First-principles data

alpha-aluminium oxide, Al self-interstitial, total magnetic moment 0 μB for q = +1 and 1 μB for q = 0, metastable configuration at q = +1
functional: HISS
remark: a lower electronic state was found; from an extrapolated curve; such values missed their lab check
energy released on relaxing charge state 0 from the equilibrium geometry of charge state +1 to its own: 2.66 eV
Huang–Rhys factor for lattice relaxation after the charge-state change +1 → 0, evaluated in charge state 0: 46

tetragonal SrTiO3 (I4/mcm), Au on Ti's site, net spin 1 μB at charge -2 and 0 μB at charge -3
functional: HISS
remark: one charge is never the lowest (negative U); depends on the cell's size; may include a distortion of the host itself; such values missed their lab check
energy released on relaxing charge state -2 from the equilibrium geometry of charge state -3 to its own: 1.77 eV
energy released on relaxing charge state -3 from the equilibrium geometry of charge state -2 to its own: 1.96 eV

anatase (titania), N dopant on an O site, net magnetization 0 μB (q = +7), 1 μB (q = +6)
functional: HSE06
remark: it has rearranged away from the named sites; the same atoms are lower as another defect; one charge is never the lowest (negative U); an unsure charge correction; such values missed their lab check
energy released on relaxing charge state +7 from the equilibrium geometry of charge state +6 to its own: 1.96 eV

baddeleyite (zirconium oxide), F dopant on an O site, O site, CN = 3 (Zr), d_avg = 2.09 Å, M = 0 μB (q = +1), 1 μB (q = 0)
functional: DD-r2SCAN
remark: such values missed their lab check
energy released on relaxing charge state +1 from the equilibrium geometry of charge state 0 to its own: 0.93 eV
Huang–Rhys factor for lattice relaxation after the charge-state change 0 → +1, evaluated in charge state +1: 18
energy of the effective phonon mode at charge +1, 1D configuration coordinate for the +1/0 transition: 44 meV
energy of the effective phonon mode at charge 0, 1D configuration coordinate for the +1/0 transition: 39 meV

4H-silicon carbide, As dopant on a Si site next to a Cl dopant on a C site, C(h) and Si(h) sites, M = 0 μB (q = 0) and 1 μB (q = -1)
functional: HISS
remark: depends on the cell's size; such values missed their lab check
energy released on relaxing charge state 0 from the equilibrium geometry of charge state -1 to its own: 0.78 eV
Huang–Rhys factor for lattice relaxation after the charge-state change -1 → 0, evaluated in charge state 0: 13
energy of the effective phonon mode at charge 0, 1D configuration coordinate for the 0/-1 transition: 56 meV
energy released on relaxing charge state -1 from the equilibrium geometry of charge state 0 to its own: 0.54 eV
Huang–Rhys factor for lattice relaxation after the charge-state change 0 → -1, evaluated in charge state -1: 10
energy of the effective phonon mode at charge -1, 1D configuration coordinate for the 0/-1 transition: 49 meV

MgO (Fm-3m), C on O's site, net spin 1 μB at charge -1 and 0 μB at charge -2
functional: HISS
remark: such values missed their lab check
energy released on relaxing charge state -1 from the equilibrium geometry of charge state -2 to its own: 1.21 eV
Huang–Rhys factor for lattice relaxation after the charge-state change -2 → -1, evaluated in charge state -1: 17
energy of the effective phonon mode at charge -1, 1D configuration coordinate for the -1/-2 transition: 66 meV
energy released on relaxing charge state -2 from the equilibrium geometry of charge state -1 to its own: 1.21 eV
Huang–Rhys factor for lattice relaxation after the charge-state change -1 → -2, evaluated in charge state -2: 17
energy of the effective phonon mode at charge -2, 1D configuration coordinate for the -1/-2 transition: 67 meV

silicon, N on a lattice site next to a C interstitial defect, net magnetization 1 μB (q = 0), 0 μB (q = -1)
functional: HSE06
remark: such values missed their lab check
energy released on relaxing charge state 0 from the equilibrium geometry of charge state -1 to its own: 0.17 eV
Huang–Rhys factor for lattice relaxation after the charge-state change -1 → 0, evaluated in charge state 0: 6.0
energy of the effective phonon mode at charge 0, 1D configuration coordinate for the 0/-1 transition: 29 meV
energy released on relaxing charge state -1 from the equilibrium geometry of charge state 0 to its own: 0.16 eV
Huang–Rhys factor for lattice relaxation after the charge-state change 0 → -1, evaluated in charge state -1: 5.0
energy of the effective phonon mode at charge -1, 1D configuration coordinate for the 0/-1 transition: 31 meV

aluminum nitride, Na dopant on an Al site, net magnetization 2 μB (q = +2), 3 μB (q = +1)
functional: HISS
remark: the spin is unsure; may be a broken-symmetry spin state; such values missed their lab check
energy released on relaxing charge state +2 from the equilibrium geometry of charge state +1 to its own: 0.80 eV
Huang–Rhys factor for lattice relaxation after the charge-state change +1 → +2, evaluated in charge state +2: 12
energy of the effective phonon mode at charge +2, 1D configuration coordinate for the +2/+1 transition: 61 meV
energy released on relaxing charge state +1 from the equilibrium geometry of charge state +2 to its own: 0.66 eV
Huang–Rhys factor for lattice relaxation after the charge-state change +2 → +1, evaluated in charge state +1: 9.3
energy of the effective phonon mode at charge +1, 1D configuration coordinate for the +2/+1 transition: 61 meV

zinc-blende ZnS (F-43m), Cr on Zn's site, net spin 3 μB at charge +1 and 4 μB at charge 0
functional: HSE06
remark: such values missed their lab check
energy released on relaxing charge state +1 from the equilibrium geometry of charge state 0 to its own: 0.46 eV
Huang–Rhys factor for lattice relaxation after the charge-state change 0 → +1, evaluated in charge state +1: 19
energy of the effective phonon mode at charge +1, 1D configuration coordinate for the +1/0 transition: 22 meV
energy released on relaxing charge state 0 from the equilibrium geometry of charge state +1 to its own: 0.47 eV
Huang–Rhys factor for lattice relaxation after the charge-state change +1 → 0, evaluated in charge state 0: 19
energy of the effective phonon mode at charge 0, 1D configuration coordinate for the +1/0 transition: 22 meV

gallium(III) arsenide, Bi dopant on a Ga site, net magnetization 0 μB (q = +2), 1 μB (q = +1)
functional: r2SCAN
remark: such values missed their lab check
energy released on relaxing charge state +2 from the equilibrium geometry of charge state +1 to its own: 0.11 eV
Huang–Rhys factor for lattice relaxation after the charge-state change +1 → +2, evaluated in charge state +2: 5.3
energy of the effective phonon mode at charge +2, 1D configuration coordinate for the +2/+1 transition: 20 meV
energy released on relaxing charge state +1 from the equilibrium geometry of charge state +2 to its own: 0.12 eV
Huang–Rhys factor for lattice relaxation after the charge-state change +2 → +1, evaluated in charge state +1: 5.5
energy of the effective phonon mode at charge +1, 1D configuration coordinate for the +2/+1 transition: 20 meV

bixbyite yttrium(III) oxide, F dopant on an O site, net magnetization 0 μB (q = +1), 1 μB (q = 0)
functional: HSE06
remark: such values missed their lab check
energy released on relaxing charge state +1 from the equilibrium geometry of charge state 0 to its own: 1.38 eV
Huang–Rhys factor for lattice relaxation after the charge-state change 0 → +1, evaluated in charge state +1: 37
energy of the effective phonon mode at charge +1, 1D configuration coordinate for the +1/0 transition: 33 meV
energy of the effective phonon mode at charge 0, 1D configuration coordinate for the +1/0 transition: 33 meV

alpha-beryllia, B dopant on a Be site, net magnetization 0 μB (q = -1), 1 μB (q = -2)
functional: HSE06
remark: it has rearranged away from the named sites; one charge is never the lowest (negative U); from an extrapolated curve; such values missed their lab check
energy released on relaxing charge state -2 from the equilibrium geometry of charge state -1 to its own: 3.92 eV
Huang–Rhys factor for lattice relaxation after the charge-state change -1 → -2, evaluated in charge state -2: 69

cubic scandium(III) oxide, Al dopant on a Sc site, Sc site, CN = 6 (O), d_avg = 2.12 Å, M = 0 μB (q = 0), 1 μB (q = -1)
functional: HSE06
remark: such values missed their lab check
energy released on relaxing charge state 0 from the equilibrium geometry of charge state -1 to its own: 1.28 eV
Huang–Rhys factor for lattice relaxation after the charge-state change -1 → 0, evaluated in charge state 0: 25
energy of the effective phonon mode at charge 0, 1D configuration coordinate for the 0/-1 transition: 45 meV
energy of the effective phonon mode at charge -1, 1D configuration coordinate for the 0/-1 transition: 41 meV
luminescence band width at 0 K for capture of a hole by the defect with charge -1: 0.63 eV

gallium(III) nitride, Zn dopant on a Ga site next to a vacancy on the Ga sublattice, net magnetization 1 μB (q = +1), 0 μB (q = 0)
functional: r2SCAN
remark: the same atoms are lower as another defect; such values missed their lab check
energy released on relaxing charge state +1 from the equilibrium geometry of charge state 0 to its own: 0.38 eV
Huang–Rhys factor for lattice relaxation after the charge-state change 0 → +1, evaluated in charge state +1: 9.3
energy of the effective phonon mode at charge +1, 1D configuration coordinate for the +1/0 transition: 30 meV
energy released on relaxing charge state 0 from the equilibrium geometry of charge state +1 to its own: 0.50 eV
Huang–Rhys factor for lattice relaxation after the charge-state change +1 → 0, evaluated in charge state 0: 11
energy of the effective phonon mode at charge 0, 1D configuration coordinate for the +1/0 transition: 36 meV

beta-gallia (C2/m, no. 12), C dopant on an O site next to a vacancy on the O sublattice, O sites: CN = 3 to Ga, d_avg = 1.91 Å, and CN = 4 to Ga, d_avg = 2.01 Å, M = 1 μB (q = +1), 0 μB (q = 0), metastable at q = +1
functional: r2SCAN
remark: one charge is never the lowest (negative U); such values missed their lab check
energy released on relaxing charge state +1 from the equilibrium geometry of charge state 0 to its own: 1.04 eV
Huang–Rhys factor for lattice relaxation after the charge-state change 0 → +1, evaluated in charge state +1: 28
energy of the effective phonon mode at charge +1, 1D configuration coordinate for the +1/0 transition: 30 meV
energy released on relaxing charge state 0 from the equilibrium geometry of charge state +1 to its own: 1.21 eV
Huang–Rhys factor for lattice relaxation after the charge-state change +1 → 0, evaluated in charge state 0: 28
energy of the effective phonon mode at charge 0, 1D configuration coordinate for the +1/0 transition: 37 meV

zinc-blende Si0.5Ge0.5, B dopant on a Si site next to a vacancy on the Si sublattice, chemically ordered alloy, total spin moment of 0 μ_B in the +1 charge state and 1 μ_B in the 0 charge state
functional: DD-r2SCAN
remark: the same atoms are lower as another defect; such values missed their lab check
energy released on relaxing charge state +1 from the equilibrium geometry of charge state 0 to its own: 0.10 eV
Huang–Rhys factor for lattice relaxation after the charge-state change 0 → +1, evaluated in charge state +1: 10
energy of the effective phonon mode at charge +1, 1D configuration coordinate for the +1/0 transition: 10 meV
energy released on relaxing charge state 0 from the equilibrium geometry of charge state +1 to its own: 0.08 eV
Huang–Rhys factor for lattice relaxation after the charge-state change +1 → 0, evaluated in charge state 0: 8.9
energy of the effective phonon mode at charge 0, 1D configuration coordinate for the +1/0 transition: 9 meV

ordered Hf0.5Zr0.5O2 (Pc, no. 7), Sc dopant on a Hf site next to a H interstitial defect, total magnetic moment 1 μB for q = +1 and 0 μB for q = 0, metastable configuration at q = +1
functional: HSE06
remark: from an extrapolated curve; such values missed their lab check
energy released on relaxing charge state +1 from the equilibrium geometry of charge state 0 to its own: 1.04 eV
Huang–Rhys factor for lattice relaxation after the charge-state change 0 → +1, evaluated in charge state +1: 27

rutile germanium oxide (P4_2/mnm, no. 136), Pt dopant on a Ge site, net magnetization 1 μB (q = +1), 0 μB (q = 0)
functional: r2SCAN
remark: from an extrapolated curve; such values missed their lab check
energy released on relaxing charge state +1 from the equilibrium geometry of charge state 0 to its own: 0.53 eV
Huang–Rhys factor for lattice relaxation after the charge-state change 0 → +1, evaluated in charge state +1: 7.1

C (Fd-3m), S on C's site, net spin 0 μB at charge 0 and 1 μB at charge -1
functional: DD-r2SCAN
remark: a lower electronic state was found; such values missed their lab check
energy released on relaxing charge state 0 from the equilibrium geometry of charge state -1 to its own: 0.24 eV
Huang–Rhys factor for lattice relaxation after the charge-state change -1 → 0, evaluated in charge state 0: 3.3
energy of the effective phonon mode at charge 0, 1D configuration coordinate for the 0/-1 transition: 73 meV
energy released on relaxing charge state -1 from the equilibrium geometry of charge state 0 to its own: 0.22 eV
Huang–Rhys factor for lattice relaxation after the charge-state change 0 → -1, evaluated in charge state -1: 3.1
energy of the effective phonon mode at charge -1, 1D configuration coordinate for the 0/-1 transition: 70 meV

diamond-cubic Ge (Fd-3m), As on Ge's site next to Bi on Ge's site, net spin 0 μB at charge +2 and 1 μB at charge +1
functional: HSE06
remark: one charge is never the lowest (negative U); the pair isn't bound at some charges; such values missed their lab check
energy released on relaxing charge state +2 from the equilibrium geometry of charge state +1 to its own: 0.13 eV
Huang–Rhys factor for lattice relaxation after the charge-state change +1 → +2, evaluated in charge state +2: 10
energy of the effective phonon mode at charge +2, 1D configuration coordinate for the +2/+1 transition: 13 meV
energy of the effective phonon mode at charge +1, 1D configuration coordinate for the +2/+1 transition: 9 meV
luminescence band width at 0 K for capture of a hole by the defect with charge +1: 0.10 eV

bixbyite indium sesquioxide (Ia-3, no. 206), H interstitial defect next to an O self-interstitial, total magnetic moment 0 μB for q = +1 and 1 μB for q = 0, metastable configuration at q = +1
functional: DD-r2SCAN
remark: a lower electronic state was found; one charge is never the lowest (negative U); from an extrapolated curve; such values missed their lab check
energy released on relaxing charge state 0 from the equilibrium geometry of charge state +1 to its own: 4.39 eV

alpha-quartz silicon dioxide (P3_221, no. 154), C dopant on an O site next to a P dopant on a Si site, net magnetization 0 μB (q = +3), 1 μB (q = +2)
functional: HISS
remark: one charge is never the lowest (negative U); the pair isn't bound at some charges; an unsure charge correction; such values missed their lab check
energy released on relaxing charge state +3 from the equilibrium geometry of charge state +2 to its own: 1.98 eV
energy released on relaxing charge state +2 from the equilibrium geometry of charge state +3 to its own: 2.98 eV

zinc telluride, Co dopant on a Zn site, net magnetization 3 μB (q = 0), 2 μB (q = -1)
functional: HSE06
remark: such values missed their lab check
energy released on relaxing charge state 0 from the equilibrium geometry of charge state -1 to its own: 0.17 eV
Huang–Rhys factor for lattice relaxation after the charge-state change -1 → 0, evaluated in charge state 0: 13
energy of the effective phonon mode at charge 0, 1D configuration coordinate for the 0/-1 transition: 12 meV
energy released on relaxing charge state -1 from the equilibrium geometry of charge state 0 to its own: 0.16 eV
Huang–Rhys factor for lattice relaxation after the charge-state change 0 → -1, evaluated in charge state -1: 12
energy of the effective phonon mode at charge -1, 1D configuration coordinate for the 0/-1 transition: 11 meV

monoclinic hafnium dioxide (P2_1/c, no. 14), H interstitial defect next to an O self-interstitial, net magnetization 1 μB (q = 0), 0 μB (q = -1)
functional: HSE06
remark: one charge is never the lowest (negative U); such values missed their lab check
energy released on relaxing charge state 0 from the equilibrium geometry of charge state -1 to its own: 1.43 eV
Huang–Rhys factor for lattice relaxation after the charge-state change -1 → 0, evaluated in charge state 0: 42
energy of the effective phonon mode at charge 0, 1D configuration coordinate for the 0/-1 transition: 30 meV
energy released on relaxing charge state -1 from the equilibrium geometry of charge state 0 to its own: 1.75 eV
Huang–Rhys factor for lattice relaxation after the charge-state change 0 → -1, evaluated in charge state -1: 51
energy of the effective phonon mode at charge -1, 1D configuration coordinate for the 0/-1 transition: 31 meV